Calculated properties

compound  case  method  remark  total energy difference, heaped or upright configuration minus flat-lying configuration [eV]
Co cluster of 4 atoms on β-Si$_{3}$N$_{4}$(10-10) carrying 4.5 NH$_{2}$/nm² and 4.5 NH/nm²  unreacted with the surface  r²SCAN+rVV10  this method missed its lab check; may include a change of the surface itself; an atom lies within the surface; the flat form isn't level  -0.16